Computed values

PBEsol predicts that α-quartz germania (P3$_2$21) (remark: doubtful) has an average nearest-neighbor distance of 1.752 angstrom. PBEsol gives a nanosheet of ordered FeSe$_{0.5}$Te$_{0.5}$ (remark: doubtful) a work function φ of 4.72 eV. PBE gives PdAuAgSb (palladium gold silver antimonide) (R-3m) (at 5 gigapascals) a mean atomic volume of 18.0 Å³ per atom. PBE+U gives SrFe$_2$Al$_2$O$_7$ (strontium iron aluminum oxide) (C2/c) a cell parameter a of 13.62 angstrom, a cell parameter along the b axis of 9.395 angstrom, a lattice parameter c of 5.677 angstrom and a lattice angle β of the conventional cell of 106.9 deg.